Calculated properties

Within rev-vdW-DF2, Cu in place of one Ni atom 0.2 Å below the Al/Ni-terminated NiAl(110) surface (remark: this method missed its lab check on pure metals) is found to have a substitution energy (Cu taken from solid Cu, Ni returned to ferromagnetic solid Ni) of 0.46 eV and a segregation energy (from the like site 4.2 Å deep, negative if this site is favored) of -0.39 eV.
Within RPBE on rescaled rev-vdW-DF2 geometries, Sn_Al in IrAl(110) (Al/Ir-terminated, site depth 2.2 Å) (remark: the same calculation in rev-vdW-DF2 missed its lab check on pure metals) is found to have a substitution energy (Sn taken from solid α-Sn, Al returned to solid Al) of 2.53 eV and a segregation energy (from the like site 4.4 Å deep, negative if this site is favored) of -0.37 eV.
Within BEEF-vdW on rescaled rev-vdW-DF2 geometries, one substitutional nitrogen atom on the titanium sublattice 2.8 Å beneath the Si/Ti-terminated (131) facet of TiSi2 in the C54 structure (a < b < c setting, N relaxes off-site) (remark: the same calculation in rev-vdW-DF2 missed its lab check on pure metals) is found to have a substitution energy (N taken from gaseous NH3 minus 3/2 H2, Ti returned to solid Ti) of 4.17 eV and a segregation energy (from the like site 4.6 Å deep, negative if this site is favored) of -0.29 eV.
a tetragonal MoSi2(112) slab with one atom of its terminating Si plane replaced by Hf was studied in BEEF-vdW on rescaled rev-vdW-DF2 geometries (remark: the same calculation in rev-vdW-DF2 missed its lab check on pure metals), where its substitution energy (Hf taken from solid Hf, Si returned to solid Si) equals -0.05 eV and its segregation energy (from the like site 4.4 Å deep, negative if this site is favored) equals -1.22 eV.
Ta_Co in CoSi(100) (Co/Si-terminated, site depth 0.9 Å) was studied in rev-vdW-DF2 (remark: this method missed its lab check on pure metals; the clean slab may be magnetic), where its substitution energy (Ta taken from solid Ta, Co returned to ferromagnetic solid Co) equals 0.94 eV.
Within rev-vdW-DF2, C in place of one Nb atom 4.1 Å below the Si-terminated NbSi2(10-12) surface (C relaxes off the site) (remark: this method missed its lab check on pure metals) is found to have a substitution energy (C taken from gaseous CH4 minus 2 H2, Nb returned to solid Nb) of 6.80 eV.
one B atom in W(110) (substitutional site, top surface layer) was studied in RPBE on rescaled rev-vdW-DF2 geometries (remark: the same calculation in rev-vdW-DF2 missed its lab check on pure metals), where its substitution energy (B taken from gaseous BH3 minus 3/2 H2, W returned to solid W) equals 0.15 eV and its segregation energy (from the like site 4.4 Å deep, negative if this site is favored) equals -1.56 eV.
Within RPBE on rescaled rev-vdW-DF2 geometries, substitutional As at the Cu site 1.0 Å below the Al-terminated θ-CuAl2(001) surface (optimized geometry has As off its nominal site) (remark: the same calculation in rev-vdW-DF2 missed its lab check on pure metals) is found to have a substitution energy (As taken from gaseous AsH3 minus 3/2 H2, Cu returned to solid Cu) of -0.73 eV and a segregation energy (from the like site 3.5 Å deep, negative if this site is favored) of -1.74 eV.
Within rev-vdW-DF2, the CsCl-type RuSi(110) slab with one Ni-for-Si substitution 2.1 Å below its Ru/Si-terminated surface (remark: this method missed its lab check on pure metals) is found to have a substitution energy (Ni taken from ferromagnetic solid Ni, Si returned to solid Si) of 1.36 eV and a segregation energy (from the like site 4.2 Å deep, negative if this site is favored) of -0.03 eV.
Within RPBE on rescaled rev-vdW-DF2 geometries, As_Co in CoAl(110) (Al/Co-terminated, site depth 0.2 Å) (optimized geometry has As off its nominal site) (remark: the same calculation in rev-vdW-DF2 missed its lab check on pure metals) is found to have a substitution energy (As taken from gaseous AsH3 minus 3/2 H2, Co returned to ferromagnetic solid Co) of -0.53 eV and a segregation energy (from the like site 4.1 Å deep, negative if this site is favored) of -3.09 eV.
Within RPBE on rescaled rev-vdW-DF2 geometries, N-doped stepped Ru(10-15) (one dopant atom on the Ru site 2.3 Å below the surface) (optimized geometry has N off its nominal site) (remark: the same calculation in rev-vdW-DF2 missed its lab check on pure metals) is found to have a substitution energy (N taken from gaseous NH3 minus 3/2 H2, Ru returned to solid Ru) of 2.30 eV and a segregation energy (from the like site 3.9 Å deep, negative if this site is favored) of -1.56 eV.
Within r²SCAN+rVV10 on rescaled rev-vdW-DF2 geometries, Cl in place of one Ru atom 1.3 Å below the Al-terminated RuAl(100) surface (remark: the same calculation in rev-vdW-DF2 missed its lab check on pure metals; metastable, as the impurity lies over 1 eV lower away from the site) is found to have a substitution energy (Cl taken from gaseous HCl minus ½ H2, Ru returned to solid Ru) of 4.25 eV and a segregation energy (from the like site 4.3 Å deep, negative if this site is favored) of 0.63 eV.
a single Ga-for-Mo substitution 2.4 Å under the terminating Si plane of Mo3Si(110) was studied in RPBE on rescaled rev-vdW-DF2 geometries (remark: the same calculation in rev-vdW-DF2 missed its lab check on pure metals), where its substitution energy (Ga taken from gaseous GaH3 minus 3/2 H2, Mo returned to solid Mo) equals 0.24 eV and its segregation energy (from the like site 4.1 Å deep, negative if this site is favored) equals -0.09 eV.
Mo substituting for one Si atom at a depth of 0.5 Å in Si-terminated tetragonal WSi2(112) was studied in rev-vdW-DF2 (remark: this method missed its lab check on pure metals), where its substitution energy (Mo taken from solid Mo, Si returned to solid Si) equals 1.46 eV and its segregation energy (from the like site 4.4 Å deep, negative if this site is favored) equals -0.59 eV.
Br in place of one Si atom 6.1 Å below the Si-terminated CoSi2(111) surface was studied in BEEF-vdW on rescaled rev-vdW-DF2 geometries (remark: the same calculation in rev-vdW-DF2 missed its lab check on pure metals; the thin clean slab is slightly more stable with its upper planes slid), where its substitution energy (Br taken from gaseous HBr minus ½ H2, Si returned to solid Si) equals 3.42 eV.
substitutional As at a site 5.2 Å below the Mo(111) surface was studied in BEEF-vdW on rescaled rev-vdW-DF2 geometries (remark: the same calculation in rev-vdW-DF2 missed its lab check on pure metals), where its substitution energy (As taken from gaseous AsH3 minus 3/2 H2, Mo returned to solid Mo) equals 0.01 eV.
Within RPBE on rescaled rev-vdW-DF2 geometries, Hf_Si in NiSi(111) (Ni/Si-terminated, site depth 2.5 Å) (unit cell with b < a < c) (remark: the same calculation in rev-vdW-DF2 missed its lab check on pure metals) is found to have a substitution energy (Hf taken from solid Hf, Si returned to solid Si) of 0.11 eV and a segregation energy (from the like site 4.9 Å deep, negative if this site is favored) of -0.38 eV.
one C atom in Pd(111) (substitutional site, top surface layer) (optimized geometry has C off its nominal site) was studied in BEEF-vdW on rescaled rev-vdW-DF2 geometries (remark: the same calculation in rev-vdW-DF2 missed its lab check on pure metals), where its substitution energy (C taken from gaseous CH4 minus 2 H2, Pd returned to solid Pd) equals 2.15 eV and its segregation energy (from the like site 4.5 Å deep, negative if this site is favored) equals -0.52 eV.
C_Rh in RhAl(110) (Al/Rh-terminated, site depth 4.3 Å) (optimized geometry has C off its nominal site) was studied in rev-vdW-DF2 (remark: this method missed its lab check on pure metals), where its substitution energy (C taken from gaseous CH4 minus 2 H2, Rh returned to solid Rh) equals 6.51 eV.
Zn in place of one Si atom in the top plane of the Si-terminated MnP-type RhSi(011) surface (unit cell with b < a < c) was studied in rev-vdW-DF2 (remark: this method missed its lab check on pure metals), where its substitution energy (Zn taken from solid Zn, Si returned to solid Si) equals 0.75 eV and its segregation energy (from the like site 4.2 Å deep, negative if this site is favored) equals -0.75 eV.
Within BEEF-vdW on rescaled rev-vdW-DF2 geometries, Zn_Sc in Al3Sc(111) (Al/Sc-terminated, site depth 0.2 Å) (remark: the same calculation in rev-vdW-DF2 missed its lab check on pure metals) is found to have a substitution energy (Zn taken from solid Zn, Sc returned to solid Sc) of 1.71 eV and a segregation energy (from the like site 4.9 Å deep, negative if this site is favored) of -1.02 eV.
Br substituting for one Si atom in the outermost atomic layer of Si-terminated ZrSi2(021) (axes c < a < b, Br relaxes off the site) was studied in RPBE on rescaled rev-vdW-DF2 geometries (remark: the same calculation in rev-vdW-DF2 missed its lab check on pure metals), where its substitution energy (Br taken from gaseous HBr minus ½ H2, Si returned to solid Si) equals -1.54 eV and its segregation energy (from the like site 5.6 Å deep, negative if this site is favored) equals -4.47 eV.
substitutional In at a site 4.1 Å below the Cu(111) surface was studied in r²SCAN+rVV10 on rescaled rev-vdW-DF2 geometries (remark: the same calculation in rev-vdW-DF2 missed its lab check on pure metals), where its substitution energy (In taken from gaseous InH3 minus 3/2 H2, Cu returned to solid Cu) equals -1.61 eV.
Within r²SCAN, Pt on Ta's site in amorphous Ta36Si14N50 (mean over sites) (remark: not checked against measurements; a learned potential made the glass; the glass settled further at some sites; only 1 site gave a value) is found to have a substitution energy (against bulk Pt and bulk Ta) of 1.36 eV.
Ta in place of one Ir atom 0.7 Å below the stepped Ir(211) surface was studied in rev-vdW-DF2 (remark: this method missed its lab check on pure metals), where its substitution energy (Ta taken from solid Ta, Ir returned to solid Ir) equals -2.15 eV and its segregation energy (from the like site 4.6 Å deep, negative if this site is favored) equals -0.15 eV.
Within BEEF-vdW on rescaled rev-vdW-DF2 geometries, Cu_Ni in δ-Ni2Si(100) (Ni-terminated, 0.7 Å below the surface) (unit cell with b < a < c) (remark: the same calculation in rev-vdW-DF2 missed its lab check on pure metals; the clean slab may be magnetic) is found to have a substitution energy (Cu taken from solid Cu, Ni returned to ferromagnetic solid Ni) of 0.42 eV.
F in place of one Rh atom 2.2 Å below the Rh(111) surface was studied in rev-vdW-DF2 (remark: this method missed its lab check on pure metals), where its substitution energy (F taken from gaseous HF minus ½ H2, Rh returned to solid Rh) equals 3.60 eV and its segregation energy (from the like site 4.3 Å deep, negative if this site is favored) equals -0.25 eV.
substitutional Au on the Cu site in amorphous Cu50Ta50 (site average) was studied in RPBE on r²SCAN geometries (remark: not checked against measurements; a learned potential made the glass; only 2 sites gave a value), where its substitution energy (against bulk Au and bulk Cu) equals -0.01 eV.
substitutional Pt on one Al site 4.0 Å below the Al-terminated Al3Ta(110) surface was studied in BEEF-vdW on rescaled rev-vdW-DF2 geometries (remark: the same calculation in rev-vdW-DF2 missed its lab check on pure metals), where its substitution energy (Pt taken from solid Pt, Al returned to solid Al) equals 0.08 eV.
Ni in place of one Ta atom in the top plane of the Ta(110) surface was studied in rev-vdW-DF2 (remark: this method missed its lab check on pure metals), where its substitution energy (Ni taken from ferromagnetic solid Ni, Ta returned to solid Ta) equals -0.41 eV and its segregation energy (from the like site 4.6 Å deep, negative if this site is favored) equals -0.37 eV.
Within BEEF-vdW on rescaled rev-vdW-DF2 geometries, substitutional Al on one Sc site 2.6 Å below the Sc-terminated ScSi(010) surface (axes c < a < b) (remark: the same calculation in rev-vdW-DF2 missed its lab check on pure metals) is found to have a substitution energy (Al taken from solid Al, Sc returned to solid Sc) of 2.46 eV.
Within RPBE on r²SCAN geometries, substitutional Mo on the Hf site in amorphous Hf41Si11N48 (site average) (remark: not checked against measurements; a learned potential made the glass) is found to have a substitution energy (against bulk Mo and bulk Hf) of 2.65 eV.